Compound	Symmetry	Case	Theory	Mean electronic dielectric constant ε<sub>∞</sub>	Polarization-averaged long-wavelength refractive index	n<sub>e</sub> − n<sub>o</sub>
Sr<sub>3</sub>Sc<sub>2</sub>O<sub>5</sub>Se	P4/mmm, No. 123	constrained to the Sr<sub>3</sub>Sc<sub>2</sub>O<sub>5</sub>Te lattice	r2SCAN	4.332	2.081	0.000
Ca<sub>2</sub>SiGeO<sub>6</sub>	Fm-3m, No. 225	-	LDA	4.020	2.005	0.000